PBEsol run on MgCoN (space group P42/mmc, #131) finished: volume = 11 Å³ per atom
r2SCAN run on LiMgH3 (space group C2/m, #12) finished: volume = 10 Å³ per atom
r2SCAN run on Ag2AlBO4 (space group P21/c, #14) finished: density = 5.99 g/cm³, energy above competing phases = 36 meV/atom, cohesive energy = 5.26 eV/atom
r2SCAN+rVV10 run on PdC (space group P-1, #2) finished: volume = 12 Å³ per atom